Computed values

When the reaction N2H4* → 2 NH2* on Mo(110) precovered with 1.1 PhMe per nm² (1.75 nm² cell) is calculated with RPBE//rev-vdW-DF2, the barrier height from the adsorbed reactant to the transition state is 0.31 eV and the activation energy of the reverse reaction from the separately adsorbed products is 2.93 eV.

We ran rev-vdW-DF2 on the reaction CHNH2* → CHNH* + H* on Al-terminated D023-ZrAl3(110) (remark: this method missed its lab check) and found that its barrier height from the adsorbed reactant to the transition state is 0.93 eV.

We ran rev-vdW-DF2 on the dissociation of adsorbed CH$_3$CH(CH$_3$)OH into adsorbed CH$_3$C(CH$_3$)OH and H on PF$_3$-precovered Ir(111) (2.9 PF$_3$ per nm²) (1.03 nm² cell) (remark: this method missed its lab check on clean surfaces' barriers) and found that its barrier height from the adsorbed reactant to the transition state is 0.74 eV and its change in apparent activation energy relative to the clean surface, both measured from the gas phase is -0.13 eV.

We ran RPBE//rev-vdW-DF2 on H$_2$O(ads) → OH(ads) + H(ads) on Ru(10$\bar{1}$5) with 1.2 nm⁻² of preadsorbed 2,4-dimethylpentadienyl (1.69 nm² cell, dmpd: 2,4-dimethylpentadienyl) and found that its barrier height from the adsorbed reactant to the transition state is 0.78 eV and its activation energy of the reverse reaction from the separately adsorbed products is 1.51 eV.